Calculated properties

zinc-blende InSb (F-43m), vanadium (V, which isn't a vacancy) on In's site
functional: DD-RSH-CAM
remark: a charge may not be stable; this method missed its lab check
highest stable charge q: 0.00 e
q_min (lowest stable charge state): -1 e

HfZrO4 (#7), O-site C, polar orthorhombic phase, Hf and Zr in alternate (001) planes, charge +3, at a 4-fold site of O, C1 symmetry, local vibrational mode: the 2nd highest of 2, an asymmetric O-C-O stretch
functional: PBEsol at r²SCAN's lattice
remark: its lab check passed, but had no case like this
harm. freq.: 1011 1/cm

4H-SiC (#186), complex formed by Si-site vanadium and a Si vacancy, on a hexagonal Si lattice site and a quasi-cubic Si lattice site, respectively, total spin moment 2 μB in the -1 charge state and 1 μB in the -2 charge state
functional: DD-r²SCAN
remark: the spin is unsure; a lower electronic state was found; such values missed their lab check
classical (Franck-Condon) emission energy for radiative electron capture at charge -1: 0.59 eV
E_abs for electron photoemission to the conduction band from q = -2 (vertical): 1.41 eV
classical (Franck-Condon) emission energy for radiative hole capture at charge -2: 2.09 eV
optical ionization energy (vertical) for hole detrapping from charge -1: 2.91 eV

rhombohedral LaAlO3 (#167), complex formed by Al-site Mg and H in an interstitial position, lowest formation energy configuration for each q
functional: HSEsol
remark: rough, as the host's stress is far from linear; not checked against measurements
Ω_rel at q = 0: 9.5 Å3
rate of change of formation energy with (001) in-plane biaxial tensile strain at charge 0: -229 meV/%
strain derivative of the defect formation energy for uniaxial stress along [100] (tensile strain positive), charge state 0, minimum over defect orientations: -82 meV/%
dE_f/dε for uniaxial stress ∥ [100] (ε > 0 in tension, q = 0, max. over orientations): 30 meV/%

Cl diffusion in Ir (bulk)
functional: r²SCAN+rVV10
remark: the same calculation in r2SCAN missed its lab check
migration barrier of the Cl_Ir–V_Ir complex: 3.30 eV

(111)-oriented germanium passivated with one hydrogen atom on each topmost atom, ordered monolayer of the alkyne C20H38 (Ge-H* + R-C≡CH → Ge-CH=CHR*, R = octadecyl), 4.81 molecules/nm², 2 per cell
functional: rev-vdW-DF2
number of gauche defects in the chains: 0 per cell
average number of bonds to the surface: 1 per molecule
average distance from the adsorbate's C to the surface Ge atoms it is bonded to: 1.96 Å

cubic BAs, B-site Y, +2 charge state, Y displaced from the lattice site on relaxation, without phonon–carrier scattering
functional: HSE06 (partly with r²SCAN force constants) + T-matrix and Boltzmann transport
remark: the same calculation in r2SCAN missed its lab check on dopants that give free carriers; rough, as its electronic state depends on the k-points; the force constants are rough
lattice thermal conductivity at 300 K for a defect concentration of 1 × 10¹⁷ cm⁻³: 1560 W/(m K)
κ_lat(300 K) at a defect concentration of 1×10¹⁸ cm⁻³: 1140 W/(m K)
300 K lattice thermal conductivity at a defect density of 1E19 cm-3: 369 W/(m K)
κ_L at 300 K with 1 × 10²⁰ defects/cm³: 83.2 W/(m K)

gaseous GeMe3(NEtMe), name: (ethylmethylamino)trimethylgermane
functional: binary-encounter-Bethe (BEB) theory on G0W0 levels//ωB97X-D3(BJ)
remark: not checked against measurements
total electron-impact ionization cross section Q_ion(50 eV): 24.1 Å²
total electron-impact ionization cross section Q_ion(70 eV): 25.2 Å²
total electron-impact ionization cross section Q_ion(100 eV): 24.2 Å²
total electron-impact ionization cross section Q_ion(200 eV): 18.8 Å²
total electron-impact ionization cross section Q_ion(500 eV): 10.8 Å²
total electron-impact ionization cross section Q_ion(1000 eV): 6.53 Å²

O vacancy near the interface of SiO2 on Si3N4 (model 2), 2.2 Å deep in the a-SiO2 layer measured from interface 1, bonded to 2 Si
functional: HSE
remark: one site in one model; a metastable level; this method missed its lab check
E(+2/+1) − E_V, with E_V of amorphous Si3N4: 0.40 eV
E_C − E_t (+2/+1, a-Si3N4): 4.04 eV
E(+2/+1) − E_V, with E_V of amorphous SiO2: 3.12 eV
E_C − E_t (+2/+1, a-SiO2): 4.35 eV

hydroxylated α-Al2O3(0001), with 5.1 terminal OH and 5.1 bridging OH per nm², reaction O-H* + ZnEt2 → O-ZnEt* + C2H6 (first ligand exchange), 1.37 nm² cell
functional: RPBE//r²SCAN+rVV10
remark: r2SCAN+rVV10 missed its lab check on barriers
activation energy from the adsorbed state: 1.01 eV
energy of the transition state with respect to the infinitely separated reactants: 1.55 eV
reverse activation barrier E_a,r with respect to the adsorbed products: 2.57 eV
effective barrier with desorption included (largest climb from any state to a later one along the reaction path): 1.55 eV

cassiterite (SnO2), Sn-site Er, charge state -1
functional: r²SCAN + T-matrix
remark: not checked against measurements; the defect's scattering is probably a little low; a charged defect's resonance can depend on the cell's size
lowest frequency of resonant phonon scattering, identified from phase shifts, sharp or broad: 2.1 THz

Al_Ga with added F near the a-HfO2/a-InGaZnO4 interface, at a depth of 6.4 Å in amorphous InGaZnO4 from interface 1
functional: HSE
remark: one site in one model
net spin magnetic moment in charge state -1: 0.00 Bohr magnetons

antiparallel bilayer of H-WTe2 on PtS2 in AbC BaB stacking, registry given bottom first, anions in caps, strained to a shared lattice constant a
functional: HSE06-D3(BJ) on r²SCAN+rVV10 geometries
remark: not checked against measurements
out-of-plane potential difference (top minus bottom, in vacuum): 146.0 mV

an In dangling bond (backed by two P and one O) near the interface of HfO2 on In-terminated InP(001), 0.9 Å into the InP from interface 2, the lower cation-terminated (001) face of InP against HfO2, total charge +1, reaction: In-H → bare In + H in a nearby bond
functional: HISS
remark: one path at one site in one model; an end point may not be fully relaxed; the path dips below its start; the products have a lower arrangement; not checked against measurements
energy of reaction (final minus initial state): -0.41 eV

InGaZnO4 (amorphous, low density, 4.75 g/cm³), Zn atom (bonded to 4 O; 3.41 Å from the defect) at an O vacancy holding two H (charge 0; as two H on metals; the missing O was bonded to 1 In and 3 Zn; nearest metals Zn at 1.8 Å, In at 1.9 Å, Zn at 2.0 Å, Zn at 3.2 Å and Zn at 3.2 Å)
functional: HSE06 on r²SCAN geometries
remark: such values missed their lab check; a learned potential made the glass; includes a lasting rearrangement of the glass
⁶⁷Zn quadrupole coupling constant (C_Q): 27.5 MHz

In-Ga-O in the amorphous phase (In:Ga at. ratio 1:2), Ga atom (bonded to 4 O; 2.91 Å from the defect) at an O vacancy (charge 0; the missing O was bonded to 2 In and 1 Ga; nearest metals Ga at 1.4 Å, In at 2.1 Å, In at 2.5 Å, Ga at 2.9 Å and Ga at 3.3 Å)
functional: r²SCAN
remark: such values missed their lab check; a learned potential made the glass
⁷¹Ga NMR quadrupolar coupling parameter C_Q: -7.9 MHz
asymmetry parameter of the nuclear quadrupole interaction: 0.71

wurtzite ZnO (#186), Zn-site Mn, q = +1, S = 4/2, without phonon–carrier scattering, n_def = 1×10²⁰ cm⁻³
functional: HSE06 (partly with r²SCAN force constants) + T-matrix and Boltzmann transport
remark: the same calculation in r2SCAN missed its lab check on dopants that give free carriers; the defect's scattering is probably a little low; leaves out scattering by the defect's spin or reorientation; from a small supercell, whose images affect the defect strongly; the longest shear waves are probably too slow
avg. phonon-defect scattering rate (ΔIFC only, f = 0.5 THz): 0.094 ns⁻¹
avg. phonon-defect scattering rate (ΔIFC only, f = 1 THz): 1.1 ns⁻¹

near-interface Si dangling bond with three Si back-bonds at HfO2/Si(001), 0.6 Å into the Si from interface 1, the upper (001) face of Si against HfO2, total charge 0, reaction: Si• + HF → Si-F + H
functional: LC-ωPBE
remark: one path at one site in one model; an end point may not be fully relaxed; not checked against measurements
energy of the separated products relative to the separated reactants: 0.44 eV

Ta at the coincidence interface of Cu(111) with Ta-terminated trigonal Ta2N(0001), one solute per 0.72 nm² of interface, lattice-matched at 13:9 surface cells with a 13.9° twist, mismatch strain of -1.2% and -1.2% taken up by Ta2N
functional: RPBE
remark: not checked against measurements; an idealized interface, with no sites tried inside the Ta2N
solute segregation energy to the lowest-energy site from a substitutional site in bulk Cu (negative if bound): -0.76 eV

cubic Y2O3 (Ia-3), Si on Y's site next to a vacancy of O, charge +1, C1 symmetry, local vibrational mode: the highest of 3
functional: PBEsol at r²SCAN's lattice
remark: its lab check passed, but had no case like this
harm. freq.: 653 1/cm

Al2SbAs (#115), Ru in an interstitial position, atomically ordered alloy
functional: r²SCAN+rVV10 with HSE06 band edges
remark: a lower state may be missing
ZPL position for hole capture by a center of charge 0: 0.88 eV
reorganization energy for hole capture by the q = 0 defect: 0.14 eV
average phonon energy for hole capture in charge state 0: 26 meV
lower limit of the Huang-Rhys parameter for hole capture at q = 0: 5.3
classical barrier for nonradiative hole capture in charge state 0: 0.98 eV
full width at half maximum of the emission band at 300 K for hole capture at charge 0: 0.21 eV

hafnon (HfSiO4), complex formed by Si-site B and O-site F, charge 0, atom: Hf with 7 O at 2.09 to 2.30 Å and 1 F at 2.21 Å, 2.2 Å from the defect
functional: HSE06 ΔSCF on r²SCAN geometries
remark: such values missed their lab check, which had only other elements; the frozen core may make Hf's shifts 10 to 20% too large
Hf 4f binding energy shift with respect to the pristine bulk: 0.23 eV

CHNH* dissociating to HCN* + H* on Al/Cu-terminated θ-CuAl2(101)
functional: optB88-vdW//rev-vdW-DF2
remark: not checked against measurements
reaction energy with each species adsorbed separately: 0.03 eV

B3 AlAs, complex formed by an As vacancy and H in an interstitial position, q = 0, C2v
functional: r²SCAN
remark: the cell may be too small; may depend on the cell's size and k-points
mean H–Al distance (defect H to 2 Al neighbours): 1.835 Å
net spin magnetic moment: 0 Bohr magnetons